DFT results

According to r2SCAN+rVV10//rev-vdW-DF2, N adatom on Mo(110) precovered with 10.7 O atoms per nm² (1.12 nm² surface supercell) (remark: the same calculation in rev-vdW-DF2 missed its lab check on clean surfaces; the layer rearranges into a higher form than its reference, and a lower one may exist; the layer has a lower arrangement that the search missed) has a ΔE_form (ref. NH₃(g) and H₂(g)) of -0.74 eV and a change in adsorbate binding energy from the clean surface (positive = weakened, negative = strengthened) of 0.22 eV.
According to DD-PBE0 on HSE06 geometries, Si on C's site next to interstitial H in 4H-SiC in P63mc (4H polytype, charge 0, spin 1/2, on the hexagonal site of C, about Cs symmetry, nucleus: H with 2 Si at 1.66 to 1.84 Å, part of the defect and with the most spin) (remark: this charge is never the stable one) has an isotropic hyperfine constant a of the ¹H nucleus of 471 MHz, a ¹H dipolar hyperfine coupling T (A∥ = a_iso + 2T) of 2.96 MHz and a spin density integrated over the atom's Voronoi cell of 0.247 electrons.
According to harmonic transition-state theory on optB88-vdW//rev-vdW-DF2, AlH₃F_ads + WOF₃_ads → WHOF₃_ads + AlH₂F_ads over W(110) (remark: the same calculation in rev-vdW-DF2 missed its lab check on barriers; the saddle is only one stage's, and another may be higher; DFT didn't follow the whole path) has a log10(k_f/s⁻¹) at 200 °C, per site at unit coverages of -1.2, a log10(k_f/s⁻¹) at 300 °C, per site at unit coverages of 1.3, a log10(k_f/s⁻¹) at 400 °C, per site at unit coverages of 3.1 and a common logarithm of the rate constant of the back reaction in s⁻¹ per site, at 300 °C and unit coverages of 7.7.
At the PBE0-D3(BJ)/SMD//B3LYP-D4 with no outer waters level, the aqueous conversion of [Fe(OH)2(H2O)3] (distorted trigonal bipyramidal, quintet) to [Fe(OH)2(H2O)2] (tetrahedral, quintet) (equation balanced using liquid H2O) (remark: not checked against measurements) shows a standard Gibbs free energy change at 25 °C of -7.1 kJ/mol.